Relaxed structures from a DFT study of these cases:
- a Si dangling bond (backed by three Si, a centre of the Pb family) with P in place of the Si near the interface of Si2N2O on Si(001)
- a Si dangling bond (backed by three Si, a centre of the Pb family) near the interface of Si2N2O on Si(001)

They can include metastable forms and reference structures, such as a clean host or a free molecule. Learned potentials proposed many of the starting structures, and made any amorphous part.

A periodic cell (H7N50O25PSi160, charge -2), relaxed in r2SCAN:
243
Lattice="11.5491 0 0 0 11.5491 0 -0.0578 0.2343 28.0609" pbc="T T T"
O 7.356 7.477 0.1
N 11.328 0.223 0.164
N 3.501 3.325 0.34
Si 9.493 3.904 0.729
Si 6.546 11.48 0.685
Si 1.384 0.323 0.899
Si 5.099 3.685 0.926
Si 5.892 7.627 0.876
Si 1.359 7.763 0.908
Si 9.701 0.091 0.992
Si 10.483 7.802 0.995
Si 2.085 4.015 1.144
Si 1.897 9.802 2.038
Si 5.813 1.802 2.106
Si 9.63 5.865 2.074
Si 5.956 9.644 2.098
Si 9.529 2.059 2.249
Si 5.594 5.698 2.18
Si 9.751 9.668 2.256
Si 1.675 2.081 2.41
Si 1.922 5.98 2.361
Si 7.647 5.82 3.434
Si 3.899 9.757 3.373
Si 3.808 1.927 3.486
Si 7.624 1.991 3.587
Si 11.475 5.785 3.595
Si 7.781 9.623 3.57
Si 0.091 9.745 3.619
Si 11.363 2.038 3.736
Si 3.831 5.931 3.685
Si 3.828 0.048 4.885
Si 3.828 3.887 4.878
Si 7.668 3.945 4.893
Si 7.679 7.707 4.919
Si 11.534 7.768 4.931
Si 3.87 7.901 4.919
Si 7.692 11.585 4.916
Si 11.512 0.077 5.016
Si 11.476 3.95 5.044
Si 1.926 0.081 6.3
Si 5.752 0.069 6.263
Si 9.575 0.055 6.336
Si 1.923 3.908 6.279
Si 5.742 3.946 6.254
Si 9.541 3.943 6.335
Si 1.928 7.795 6.28
Si 5.767 7.811 6.309
Si 9.601 7.762 6.302
Si 5.756 2.018 7.612
Si 1.931 5.841 7.618
Si 5.734 5.851 7.639
Si 1.917 2.007 7.656
Si 9.581 2.005 7.666
Si 9.584 5.851 7.686
Si 1.903 9.712 7.657
Si 5.752 9.732 7.669
Si 9.573 9.685 7.681
Si 3.844 2.038 9.001
Si 7.656 2.018 9.017
Si 11.527 2.016 9.005
Si 0.003 5.82 8.99
Si 3.818 5.83 9.022
Si 7.647 5.842 9.027
Si 3.825 9.733 9.038
Si 11.529 9.709 9.021
Si 7.656 9.732 9.053
Si 0 7.745 10.331
Si 3.815 7.767 10.346
Si -0.017 0.11 10.375
Si 3.832 0.147 10.387
Si 7.659 0.129 10.412
Si -0.009 3.918 10.407
Si 3.81 3.916 10.429
Si 7.66 3.915 10.419
Si 7.641 7.776 10.361
Si 9.609 7.751 11.64
Si 9.61 0.127 11.731
Si 1.906 0.196 11.741
Si 5.717 7.744 11.71
Si 1.905 7.769 11.712
Si 5.735 0.157 11.78
Si 1.887 3.914 11.823
Si 5.732 3.896 11.793
Si 9.608 3.907 11.766
Si 5.695 9.7 12.988
Si 9.62 9.677 12.952
Si 1.906 9.764 12.956
Si 5.738 5.832 13.11
Si 1.907 5.874 13.137
Si 9.574 5.879 13.056
Si 9.653 2.001 13.186
Si 1.871 2.029 13.292
Si 5.731 2.041 13.276
Si 7.664 9.584 14.218
Si 3.774 9.715 14.346
Si 0.001 9.839 14.281
Si 11.474 5.98 14.42
Si 3.849 5.814 14.517
Si 7.672 5.818 14.458
Si 7.751 1.993 14.571
Si 3.791 2.007 14.721
Si 11.483 2.068 14.739
Si 7.66 11.409 15.613
Si 3.783 7.818 15.723
Si 7.594 7.779 15.729
Si -0.014 8.003 15.659
Si 7.876 3.983 15.927
Si 11.442 4.208 15.94
Si 3.797 11.463 15.916
Si 11.435 11.499 15.948
Si 3.808 4.018 16.087
Si 9.565 8.236 16.884
Si 5.843 10.707 16.896
Si 1.859 7.871 17.075
Si 5.651 8.195 17.067
Si 5.923 3.688 17.223
Si 9.373 11.127 17.172
Si 1.781 4.646 17.323
Si 1.827 11.112 17.253
P 9.7 4.351 17.424
O 9.323 1.022 18.01
N 1.696 6.307 18.031
N 1.908 9.45 17.983
N 9.106 9.587 18.057
N 6.11 2.206 18.267
Si 9.767 6.565 18.395
O 5.324 7.274 18.44
O 1.512 3.517 18.511
N 1.933 0.663 18.61
N 6.325 4.702 18.638
Si 6.166 0.504 18.723
N 8.271 7.121 19.071
Si 1.737 2.207 19.421
Si 5.514 5.984 19.425
Si 8.867 1.475 19.483
Si 6.66 3.273 19.511
Si 8.304 8.824 19.462
N 11.009 7.003 19.619
N 4.866 11.216 19.615
Si 3.32 0.339 19.709
Si 1.116 6.543 19.672
Si 1.652 9.446 19.68
N 7.515 0.484 19.87
H 7.954 6.64 19.907
O 6.825 9.374 19.931
N 3.382 2.048 19.969
N 8.257 3.022 19.986
N 4.119 5.138 20.001
O 0.07 9.621 20.026
N 2.107 7.902 20.338
O 10.132 1.171 20.454
N 2.515 10.623 20.601
Si 4.129 3.411 20.662
Si 10.838 8.357 20.706
Si 5.523 10.007 20.744
O 5.721 3.122 20.848
N 1.343 5.311 20.788
O 6.282 6.477 20.837
N 0.817 2.485 20.944
N 9.222 8.75 20.938
Si 3.004 5.47 21.241
N 4.732 8.589 21.436
Si 7.511 0.329 21.583
Si 10.856 2.066 21.599
Si 8.442 3.257 21.698
O 10.053 3.492 21.808
Si 1.348 3.899 21.788
Si 3.078 8.123 21.803
N 3.065 3.876 21.874
N 6.045 11.127 21.987
Si 5.914 7.45 22.112
H 7.697 4.424 22.152
O -0.027 8.155 22.172
Si 2.424 10.77 22.274
N 8.734 10.966 22.324
N 8.047 1.758 22.495
N 3.061 6.577 22.518
Si 8.693 9.282 22.474
O 3.624 11.713 22.712
N 7.172 8.476 22.753
O 1.081 11.418 22.843
N 2.588 9.251 22.982
Si 5.143 0.315 23.214
N 10.76 1.413 23.218
Si 9.146 0.701 23.408
N 5.171 2.027 23.377
H 6.05 2.525 23.419
N 0.812 4.254 23.437
N 5.385 6.381 23.467
H 6.793 8.819 23.637
Si 11.103 8.054 23.738
Si 0.819 1.077 23.894
O 7.949 6.053 23.865
N 10.531 6.483 23.938
N 9.745 9.114 23.905
N 2.205 2.116 23.955
Si 3.779 5.966 23.993
Si 3.878 2.595 24.302
N 3.5 4.305 24.441
Si 11.32 5.088 24.428
Si 6.529 5.957 24.615
Si 2.195 9.346 24.64
Si 1.893 3.669 24.673
Si 9.21 5.926 24.826
N 0.883 8.198 24.836
N 5.407 11.344 24.811
N 8.523 11.549 24.896
N 9.874 4.338 25.013
H 1.773 10.678 24.95
H 5.215 10.398 25.115
O 6.549 4.455 25.222
Si 9.215 10.022 25.275
N 3.214 6.777 25.409
O 0.573 0.704 25.454
O 3.463 9.287 25.724
O 6.44 7.101 25.776
N 0.674 5.522 25.874
Si 1.517 6.972 25.879
N 4.125 2.058 25.965
Si 5.419 0.959 26.073
N 6.864 1.94 26.127
O 8.085 9.174 26.095
O 8.918 6.669 26.242
N 9.794 1.726 26.306
N 1.627 3.227 26.331
O 10.425 10.479 26.269
Si 8.258 0.967 26.365
Si 9.76 3.42 26.447
Si 10.98 0.469 26.546
Si 6.875 3.606 26.598
Si 7.705 7.694 26.61
Si 3.555 7.94 26.652
Si 2.939 2.421 27.145
Si 0.797 4.407 27.266
N 8.368 3.87 27.357
N 1.993 7.672 27.386
O 5.456 11.645 27.458
O 5.774 4.21 27.571
H 10.007 8.195 27.648
N 10.784 3.971 27.691
O 4.727 8.023 27.722
O 2.401 1 27.779
N 8.146 0.278 27.993

A periodic cell (H7N50O25PSi160, charge -1, net moment 1 μB), relaxed in r2SCAN:
243
Lattice="11.5491 0 0 0 11.5491 0 -0.0578 0.2343 28.0609" pbc="T T T"
O 7.356 7.477 0.102
N 11.328 0.222 0.166
N 3.502 3.329 0.35
Si 9.494 3.904 0.724
Si 6.543 11.479 0.678
Si 1.383 0.327 0.897
Si 5.101 3.691 0.924
Si 5.892 7.628 0.87
Si 1.363 7.765 0.907
Si 9.701 0.092 0.988
Si 10.48 7.804 0.994
Si 2.081 4.019 1.142
Si 1.898 9.805 2.039
Si 5.814 1.805 2.106
Si 9.627 5.866 2.077
Si 5.959 9.643 2.099
Si 5.59 5.704 2.183
Si 9.527 2.059 2.25
Si 9.755 9.67 2.255
Si 1.673 2.084 2.411
Si 1.923 5.981 2.363
Si 7.646 5.818 3.441
Si 3.899 9.759 3.376
Si 3.808 1.924 3.486
Si 7.624 1.99 3.59
Si 11.475 5.782 3.598
Si 7.784 9.621 3.571
Si 0.092 9.748 3.619
Si 11.361 2.042 3.739
Si 3.829 5.932 3.688
Si 3.828 0.049 4.886
Si 3.831 3.886 4.874
Si 7.669 3.943 4.896
Si 7.68 7.707 4.918
Si 11.535 7.769 4.926
Si 3.869 7.901 4.918
Si 7.694 11.584 4.915
Si 11.512 0.079 5.015
Si 11.476 3.951 5.047
Si 1.926 0.081 6.299
Si 5.753 0.068 6.262
Si 9.577 0.054 6.337
Si 1.925 3.905 6.276
Si 5.742 3.945 6.253
Si 9.541 3.943 6.337
Si 1.927 7.795 6.279
Si 5.767 7.811 6.308
Si 9.603 7.759 6.302
Si 5.757 2.018 7.613
Si 1.935 5.838 7.617
Si 5.733 5.85 7.641
Si 1.919 2.006 7.656
Si 9.581 2.004 7.667
Si 9.585 5.849 7.689
Si 1.901 9.712 7.659
Si 5.754 9.733 7.671
Si 9.574 9.685 7.685
Si 3.845 2.037 9.001
Si 7.655 2.018 9.017
Si 11.528 2.014 9.002
Si 0.006 5.816 8.989
Si 3.819 5.829 9.022
Si 7.648 5.843 9.03
Si -0.019 9.707 9.023
Si 3.825 9.733 9.038
Si 7.656 9.733 9.056
Si 0.003 7.74 10.328
Si 3.816 7.767 10.344
Si -0.018 0.109 10.373
Si 3.834 0.149 10.387
Si 7.659 0.131 10.414
Si -0.008 3.914 10.406
Si 3.813 3.915 10.428
Si 7.661 3.914 10.419
Si 7.642 7.776 10.361
Si 9.611 7.749 11.638
Si 9.612 0.125 11.733
Si 1.905 0.192 11.742
Si 5.717 7.745 11.71
Si 1.907 7.767 11.711
Si 5.735 0.156 11.786
Si 1.889 3.911 11.824
Si 5.734 3.896 11.796
Si 9.61 3.907 11.768
Si 5.696 9.698 12.99
Si 9.623 9.674 12.952
Si 1.907 9.76 12.957
Si 5.739 5.834 13.111
Si 1.907 5.873 13.137
Si 9.574 5.879 13.056
Si 9.654 2 13.189
Si 1.871 2.026 13.292
Si 5.732 2.042 13.28
Si 7.667 9.581 14.215
Si 3.774 9.714 14.345
Si 0.002 9.838 14.28
Si 11.472 5.981 14.418
Si 3.85 5.813 14.514
Si 7.673 5.818 14.457
Si 7.754 1.991 14.571
Si 3.79 2.004 14.719
Si 11.486 2.067 14.736
Si 7.663 11.403 15.611
Si 3.782 7.816 15.722
Si 7.596 7.778 15.729
Si -0.013 8.003 15.66
Si 7.875 3.983 15.927
Si 11.44 4.212 15.938
Si 3.797 11.459 15.915
Si 11.436 11.498 15.947
Si 3.808 4.016 16.086
Si 9.565 8.235 16.887
Si 5.845 10.708 16.897
Si 1.859 7.87 17.077
Si 5.651 8.192 17.067
Si 5.923 3.691 17.228
Si 9.374 11.126 17.176
Si 1.778 4.644 17.328
Si 1.826 11.111 17.256
P 9.698 4.348 17.422
O 9.324 1.022 18.008
N 1.696 6.305 18.028
N 1.907 9.449 17.98
N 9.107 9.585 18.055
N 6.11 2.208 18.263
Si 9.766 6.563 18.397
O 5.324 7.274 18.437
O 1.504 3.512 18.507
N 1.933 0.663 18.608
N 6.326 4.704 18.637
Si 6.165 0.506 18.725
N 8.269 7.12 19.069
Si 1.734 2.205 19.424
Si 5.513 5.985 19.427
Si 8.87 1.476 19.482
Si 6.662 3.273 19.511
Si 8.303 8.822 19.464
N 11.008 6.999 19.616
N 4.866 11.216 19.612
Si 3.32 0.339 19.709
Si 1.117 6.541 19.673
Si 1.651 9.445 19.68
N 7.516 0.485 19.867
H 7.952 6.638 19.905
O 6.824 9.375 19.923
N 3.381 2.049 19.965
N 8.259 3.024 19.982
N 4.118 5.138 19.999
O 0.068 9.617 20.021
N 2.106 7.901 20.335
O 10.134 1.171 20.452
N 2.513 10.623 20.599
Si 4.128 3.41 20.661
Si 10.837 8.355 20.705
Si 5.523 10.006 20.744
O 5.722 3.121 20.845
N 1.344 5.309 20.787
O 6.282 6.479 20.836
N 0.818 2.484 20.945
N 9.22 8.748 20.938
Si 3.005 5.469 21.242
N 4.731 8.589 21.434
Si 7.512 0.329 21.582
Si 10.856 2.065 21.599
Si 8.444 3.259 21.697
O 10.055 3.493 21.807
Si 1.349 3.898 21.789
Si 3.077 8.123 21.803
N 3.066 3.875 21.875
N 6.046 11.128 21.985
H 7.696 4.423 22.15
Si 5.912 7.451 22.113
O -0.028 8.153 22.171
Si 2.424 10.771 22.272
N 8.735 10.966 22.323
N 8.049 1.758 22.492
N 3.059 6.577 22.518
Si 8.692 9.282 22.475
O 3.624 11.716 22.704
N 7.169 8.48 22.75
O 1.081 11.418 22.842
N 2.587 9.252 22.98
Si 5.142 0.316 23.212
N 10.76 1.413 23.219
Si 9.147 0.701 23.407
N 5.173 2.028 23.378
H 6.053 2.526 23.416
N 0.813 4.254 23.44
N 5.384 6.383 23.468
H 6.781 8.838 23.625
Si 11.102 8.055 23.737
Si 0.819 1.076 23.894
O 7.947 6.055 23.867
N 10.53 6.483 23.939
N 9.745 9.114 23.905
N 2.207 2.115 23.958
Si 3.777 5.967 23.993
Si 3.881 2.597 24.302
N 3.501 4.306 24.441
Si 11.318 5.088 24.429
Si 6.527 5.958 24.616
Si 2.194 9.348 24.638
Si 1.895 3.667 24.671
Si 9.209 5.927 24.827
N 0.882 8.201 24.836
N 5.403 11.344 24.81
H 1.776 10.682 24.948
N 8.523 11.549 24.897
N 9.873 4.337 25.015
H 5.204 10.4 25.113
O 6.549 4.455 25.222
Si 9.215 10.021 25.275
N 3.211 6.776 25.411
O 0.574 0.706 25.456
O 3.46 9.288 25.726
O 6.437 7.098 25.781
N 0.667 5.527 25.878
Si 1.513 6.975 25.878
N 4.128 2.064 25.969
Si 5.418 0.96 26.07
N 6.863 1.94 26.133
O 8.086 9.174 26.098
O 8.917 6.668 26.245
N 9.793 1.725 26.312
N 1.631 3.232 26.334
O 10.423 10.479 26.273
Si 8.257 0.965 26.364
Si 9.76 3.419 26.447
Si 10.98 0.468 26.545
Si 6.875 3.607 26.597
Si 7.704 7.693 26.608
Si 3.553 7.94 26.65
Si 2.942 2.426 27.146
Si 0.795 4.411 27.263
N 8.368 3.869 27.361
N 1.99 7.673 27.388
O 5.451 11.644 27.457
O 5.778 4.218 27.574
H 10.013 8.191 27.645
N 10.786 3.968 27.695
O 4.721 8.024 27.727
O 2.405 1.005 27.785
N 8.144 0.277 27.998

A periodic cell (H7N50O25PSi160), relaxed in r2SCAN:
243
Lattice="11.5491 0 0 0 11.5491 0 -0.0578 0.2343 28.0609" pbc="T T T"
O 7.357 7.477 0.105
N 11.328 0.223 0.168
N 3.504 3.332 0.359
Si 9.494 3.904 0.718
Si 6.54 11.479 0.671
Si 1.383 0.331 0.894
Si 5.104 3.697 0.922
Si 5.892 7.63 0.864
Si 1.366 7.767 0.906
Si 9.702 0.093 0.983
Si 10.478 7.806 0.993
Si 2.077 4.021 1.14
Si 1.899 9.807 2.04
Si 5.816 1.808 2.105
Si 9.623 5.868 2.078
Si 5.962 9.643 2.099
Si 5.585 5.71 2.185
Si 9.525 2.058 2.251
Si 9.757 9.673 2.254
Si 1.671 2.086 2.412
Si 1.922 5.981 2.364
Si 7.644 5.817 3.447
Si 3.898 9.759 3.38
Si 3.808 1.919 3.485
Si 7.624 1.99 3.593
Si 11.474 5.779 3.6
Si 7.785 9.62 3.572
Si 0.093 9.75 3.618
Si 11.359 2.046 3.743
Si 3.826 5.932 3.69
Si 3.828 0.049 4.886
Si 3.832 3.885 4.87
Si 7.669 3.941 4.898
Si 7.681 7.708 4.917
Si 11.534 7.77 4.922
Si 3.866 7.9 4.918
Si 7.696 11.584 4.914
Si 11.511 0.08 5.014
Si 11.475 3.951 5.05
Si 1.925 0.08 6.297
Si 5.754 0.067 6.261
Si 9.577 0.053 6.337
Si 1.927 3.902 6.273
Si 5.741 3.944 6.252
Si 9.54 3.943 6.339
Si 1.925 7.794 6.278
Si 5.766 7.81 6.306
Si 9.603 7.756 6.302
Si 5.758 2.017 7.614
Si 1.938 5.834 7.617
Si 5.732 5.848 7.643
Si 1.921 2.005 7.655
Si 9.579 2.003 7.669
Si 9.585 5.847 7.693
Si 1.898 9.711 7.662
Si 5.756 9.733 7.674
Si 9.575 9.685 7.69
Si 3.844 2.034 8.999
Si 7.655 2.017 9.018
Si 11.528 2.011 9
Si 0.009 5.811 8.987
Si 3.82 5.828 9.023
Si 7.648 5.843 9.032
Si 3.823 9.732 9.037
Si 11.529 9.704 9.026
Si 7.655 9.733 9.06
Si 0.004 7.734 10.325
Si 3.816 7.765 10.343
Si -0.02 0.108 10.371
Si 3.834 0.15 10.387
Si 7.658 0.132 10.415
Si -0.008 3.909 10.403
Si 3.814 3.913 10.426
Si 7.66 3.912 10.418
Si 7.641 7.776 10.362
Si 9.612 7.745 11.636
Si 9.612 0.123 11.735
Si 1.903 0.187 11.742
Si 5.716 7.746 11.711
Si 1.908 7.764 11.711
Si 5.733 0.154 11.791
Si 1.889 3.908 11.825
Si 5.734 3.896 11.798
Si 9.61 3.906 11.769
Si 5.696 9.696 12.993
Si 9.625 9.67 12.951
Si 1.906 9.756 12.958
Si 5.738 5.834 13.111
Si 1.907 5.871 13.137
Si 9.573 5.878 13.056
Si 9.654 1.997 13.19
Si 1.872 2.023 13.292
Si 5.733 2.041 13.283
Si 7.669 9.578 14.212
Si 3.773 9.712 14.344
Si 0.002 9.836 14.281
Si 11.47 5.981 14.416
Si 3.849 5.811 14.512
Si 7.672 5.817 14.456
Si 7.755 1.988 14.57
Si 3.788 2.001 14.717
Si 11.487 2.065 14.734
Si 7.665 11.399 15.61
Si 3.78 7.814 15.721
Si 7.597 7.777 15.729
Si -0.014 8.002 15.661
Si 7.873 3.983 15.927
Si 11.439 4.215 15.938
Si 3.796 11.455 15.915
Si 11.436 11.497 15.947
Si 3.808 4.015 16.086
Si 9.565 8.233 16.889
Si 5.846 10.708 16.898
Si 1.858 7.87 17.08
Si 5.651 8.19 17.066
Si 5.923 3.693 17.233
Si 9.373 11.126 17.179
Si 1.776 4.642 17.332
Si 1.826 11.11 17.259
P 9.695 4.346 17.418
O 9.324 1.022 18.005
N 1.696 6.304 18.025
N 1.907 9.448 17.978
N 9.107 9.584 18.052
N 6.111 2.209 18.26
Si 9.766 6.562 18.4
O 5.324 7.274 18.434
O 1.498 3.508 18.504
N 1.933 0.663 18.605
N 6.326 4.706 18.636
Si 6.167 0.508 18.727
N 8.269 7.12 19.066
Si 1.733 2.204 19.425
Si 5.512 5.986 19.429
Si 8.871 1.477 19.483
Si 6.664 3.274 19.512
Si 8.302 8.822 19.465
N 11.008 6.998 19.614
N 4.867 11.216 19.607
Si 3.321 0.34 19.708
Si 1.117 6.541 19.675
Si 1.65 9.445 19.681
N 7.517 0.486 19.866
H 7.949 6.639 19.903
O 6.823 9.375 19.918
N 3.382 2.049 19.962
N 8.262 3.026 19.981
N 4.118 5.138 19.997
O 0.066 9.616 20.016
N 2.106 7.9 20.334
O 10.136 1.171 20.45
N 2.513 10.624 20.596
Si 4.129 3.41 20.661
Si 10.836 8.356 20.705
Si 5.523 10.006 20.743
O 5.722 3.12 20.844
N 1.345 5.307 20.785
O 6.282 6.48 20.835
N 0.819 2.482 20.946
N 9.22 8.749 20.937
Si 3.006 5.469 21.242
N 4.731 8.588 21.431
Si 7.512 0.33 21.582
Si 10.857 2.064 21.6
Si 8.446 3.261 21.697
O 10.058 3.492 21.806
Si 1.349 3.897 21.789
Si 3.078 8.123 21.802
N 3.067 3.874 21.875
N 6.045 11.129 21.982
H 7.701 4.428 22.147
Si 5.912 7.452 22.113
O -0.028 8.153 22.169
Si 2.425 10.773 22.271
N 8.734 10.967 22.323
N 8.05 1.76 22.491
N 3.058 6.578 22.518
Si 8.691 9.283 22.475
N 7.169 8.48 22.75
O 3.624 11.721 22.698
O 1.082 11.419 22.842
N 2.589 9.254 22.979
Si 5.142 0.317 23.208
N 10.761 1.413 23.221
Si 9.148 0.702 23.406
N 5.177 2.029 23.38
H 6.056 2.526 23.415
N 0.814 4.254 23.441
N 5.383 6.385 23.469
H 6.779 8.84 23.622
Si 11.102 8.055 23.736
Si 0.821 1.077 23.894
O 7.947 6.059 23.87
N 10.53 6.483 23.939
N 9.743 9.114 23.906
N 2.209 2.115 23.961
Si 3.777 5.969 23.993
Si 3.883 2.6 24.3
N 3.502 4.308 24.442
Si 11.318 5.089 24.427
Si 6.527 5.96 24.616
Si 2.194 9.351 24.636
Si 1.897 3.668 24.67
Si 9.209 5.93 24.827
N 0.882 8.203 24.835
N 5.4 11.345 24.808
H 1.776 10.684 24.949
N 8.524 11.55 24.899
N 9.872 4.338 25.017
H 5.21 10.399 25.112
O 6.55 4.456 25.223
Si 9.215 10.021 25.275
N 3.209 6.776 25.413
O 0.575 0.71 25.459
O 3.459 9.29 25.726
O 6.435 7.098 25.785
N 0.663 5.53 25.88
Si 1.51 6.977 25.875
N 4.131 2.069 25.971
Si 5.416 0.96 26.066
N 6.863 1.94 26.138
O 8.086 9.176 26.103
O 8.918 6.669 26.248
N 9.793 1.725 26.32
N 1.635 3.237 26.337
O 10.421 10.479 26.277
Si 8.257 0.966 26.363
Si 9.761 3.419 26.446
Si 10.981 0.468 26.543
Si 6.875 3.609 26.596
Si 7.704 7.694 26.607
Si 3.551 7.942 26.648
Si 2.945 2.43 27.146
Si 0.795 4.415 27.259
N 8.369 3.869 27.364
N 1.988 7.675 27.389
O 5.448 11.642 27.455
O 5.784 4.226 27.577
H 10.017 8.185 27.642
N 10.787 3.969 27.698
O 4.715 8.027 27.731
O 2.41 1.011 27.792
N 8.142 0.277 28.002

A periodic cell (H7N50O25PSi160), relaxed in HSE06:
243
Lattice="11.5491 0 0 0 11.5491 0 -0.0578 0.2343 28.0609" pbc="T T T"
O 7.343 7.49 0.093
N 11.328 0.22 0.162
N 3.508 3.324 0.368
Si 9.506 3.904 0.726
Si 6.547 11.494 0.671
Si 1.38 0.329 0.891
Si 5.103 3.691 0.939
Si 5.881 7.635 0.856
Si 1.36 7.76 0.905
Si 9.705 0.098 0.976
Si 10.474 7.804 1.011
Si 2.083 4.015 1.141
Si 1.891 9.803 2.04
Si 5.82 1.807 2.123
Si 9.624 5.864 2.092
Si 5.96 9.65 2.094
Si 5.583 5.715 2.188
Si 9.531 2.057 2.254
Si 9.757 9.68 2.257
Si 1.673 2.081 2.412
Si 1.922 5.978 2.365
Si 3.895 9.762 3.377
Si 3.807 1.917 3.489
Si 7.641 5.818 3.452
Si 7.631 1.993 3.6
Si 11.476 5.779 3.604
Si 7.781 9.623 3.571
Si 0.092 9.751 3.62
Si 11.363 2.045 3.747
Si 3.825 5.934 3.693
Si 3.825 0.048 4.889
Si 3.832 3.885 4.869
Si 7.67 3.943 4.903
Si 7.679 7.71 4.917
Si 11.532 7.77 4.922
Si 3.863 7.904 4.917
Si 7.696 11.583 4.916
Si 11.512 0.08 5.016
Si 11.477 3.951 5.054
Si 1.924 0.08 6.3
Si 5.753 0.067 6.261
Si 9.577 0.053 6.338
Si 1.929 3.902 6.274
Si 5.739 3.944 6.253
Si 9.541 3.945 6.342
Si 1.923 7.796 6.278
Si 5.764 7.812 6.306
Si 9.602 7.758 6.302
Si 5.756 2.017 7.614
Si 1.938 5.836 7.616
Si 5.73 5.849 7.642
Si 1.92 2.006 7.656
Si 9.578 2.003 7.669
Si 9.584 5.849 7.694
Si 1.897 9.711 7.664
Si 5.754 9.733 7.674
Si 9.574 9.685 7.691
Si 3.843 2.035 9
Si 7.653 2.017 9.017
Si 11.527 2.013 8.999
Si 0.009 5.811 8.986
Si 3.819 5.829 9.022
Si 7.646 5.844 9.031
Si 3.822 9.733 9.037
Si 11.527 9.705 9.027
Si 7.654 9.734 9.059
Si 0.003 7.735 10.324
Si 3.814 7.767 10.341
Si -0.022 0.109 10.37
Si 7.656 0.133 10.414
Si 3.832 0.15 10.387
Si -0.009 3.91 10.402
Si 3.811 3.915 10.425
Si 7.658 3.913 10.417
Si 7.639 7.777 10.361
Si 9.611 7.746 11.634
Si 9.61 0.123 11.734
Si 1.901 0.189 11.741
Si 5.714 7.748 11.709
Si 1.906 7.764 11.71
Si 5.73 0.157 11.79
Si 1.886 3.908 11.824
Si 5.731 3.897 11.797
Si 9.608 3.907 11.768
Si 9.624 9.67 12.949
Si 5.693 9.699 12.991
Si 1.904 9.756 12.955
Si 5.736 5.837 13.107
Si 1.903 5.872 13.135
Si 9.571 5.879 13.054
Si 9.652 1.998 13.188
Si 1.867 2.023 13.291
Si 5.729 2.042 13.281
Si 7.666 9.58 14.207
Si 3.77 9.71 14.341
Si 0 9.838 14.278
Si 11.467 5.984 14.415
Si 3.847 5.812 14.508
Si 7.669 5.822 14.45
Si 7.752 1.992 14.566
Si 3.784 1.998 14.713
Si 11.482 2.065 14.733
Si 7.66 11.399 15.605
Si 3.774 7.814 15.72
Si 7.593 7.782 15.722
Si -0.018 8.006 15.66
Si 7.869 3.989 15.922
Si 11.432 4.218 15.935
Si 3.791 11.45 15.912
Si 11.433 11.495 15.947
Si 3.804 4.014 16.078
Si 9.557 8.238 16.886
Si 5.843 10.702 16.895
Si 1.852 7.867 17.081
Si 5.649 8.186 17.059
Si 5.919 3.687 17.231
Si 9.368 11.125 17.174
Si 1.772 4.64 17.328
Si 1.826 11.104 17.264
P 9.685 4.356 17.408
O 9.318 1.014 18.007
N 1.692 6.302 18.021
N 1.904 9.444 17.979
N 9.105 9.586 18.044
N 6.106 2.205 18.255
Si 9.763 6.568 18.393
O 5.329 7.26 18.418
O 1.504 3.496 18.491
N 1.94 0.656 18.609
N 6.318 4.695 18.632
Si 6.163 0.506 18.725
N 8.269 7.127 19.06
Si 1.736 2.202 19.425
Si 5.508 5.979 19.422
Si 8.865 1.472 19.48
Si 6.658 3.265 19.508
Si 8.303 8.828 19.458
N 11.007 6.996 19.605
N 4.867 11.215 19.605
Si 3.321 0.336 19.71
Si 1.115 6.538 19.671
Si 1.654 9.44 19.682
N 7.509 0.489 19.864
H 7.936 6.648 19.891
O 6.825 9.384 19.913
N 3.379 2.045 19.965
N 8.258 3.022 19.971
N 4.116 5.13 19.992
O 0.074 9.608 20.022
N 2.107 7.894 20.33
O 10.13 1.172 20.446
N 2.523 10.614 20.6
Si 4.126 3.41 20.656
Si 10.836 8.35 20.698
Si 5.528 10.011 20.743
O 5.717 3.116 20.838
N 1.347 5.305 20.78
O 6.272 6.479 20.826
N 0.816 2.485 20.939
N 9.223 8.757 20.926
Si 3.004 5.469 21.235
N 4.733 8.593 21.428
Si 7.51 0.332 21.579
Si 10.854 2.064 21.592
Si 8.445 3.254 21.686
O 10.054 3.488 21.795
Si 1.349 3.894 21.788
Si 3.081 8.126 21.794
N 3.066 3.876 21.871
N 6.043 11.134 21.983
H 7.701 4.42 22.139
Si 5.909 7.45 22.104
O -0.044 8.134 22.166
Si 2.428 10.768 22.275
N 8.727 10.966 22.323
N 8.053 1.756 22.483
N 3.073 6.579 22.505
Si 8.69 9.283 22.465
N 7.169 8.477 22.736
O 3.627 11.707 22.719
O 1.091 11.431 22.836
N 2.58 9.245 22.975
Si 5.144 0.318 23.217
N 10.762 1.411 23.209
Si 9.15 0.703 23.397
N 5.171 2.028 23.387
H 6.046 2.532 23.404
N 0.808 4.254 23.436
N 5.386 6.389 23.468
H 6.779 8.839 23.604
Si 11.092 8.05 23.732
Si 0.821 1.084 23.887
O 7.947 6.049 23.873
N 9.741 9.117 23.897
N 2.203 2.128 23.96
Si 3.778 5.972 23.985
N 10.524 6.482 23.955
Si 3.874 2.604 24.3
N 3.497 4.314 24.437
Si 11.314 5.085 24.426
Si 6.527 5.974 24.62
Si 2.18 9.339 24.631
Si 1.893 3.683 24.675
Si 9.204 5.926 24.838
N 0.873 8.191 24.829
N 5.411 11.353 24.816
H 1.743 10.669 24.933
N 8.534 11.562 24.896
N 9.874 4.342 25.028
H 5.19 10.418 25.127
O 6.55 4.484 25.255
Si 9.219 10.029 25.266
O 0.572 0.71 25.448
N 3.205 6.787 25.401
O 3.438 9.295 25.729
O 6.437 7.129 25.768
N 0.686 5.508 25.865
Si 1.51 6.97 25.865
N 4.131 2.076 25.969
Si 5.425 0.979 26.063
N 6.873 1.954 26.135
O 8.101 9.184 26.101
N 9.799 1.73 26.323
N 1.642 3.232 26.339
O 8.905 6.67 26.251
O 10.423 10.485 26.268
Si 8.264 0.974 26.362
Si 10.981 0.47 26.536
Si 9.767 3.422 26.456
Si 6.885 3.617 26.609
Si 7.702 7.708 26.601
Si 3.537 7.946 26.644
Si 2.948 2.428 27.149
Si 0.804 4.407 27.257
N 8.38 3.869 27.377
N 1.976 7.665 27.384
O 5.456 11.672 27.458
O 5.8 4.21 27.607
N 10.795 3.975 27.701
O 4.698 8.021 27.73
H 10.007 8.174 27.662
O 2.409 1.012 27.796
N 8.145 0.289 28.001
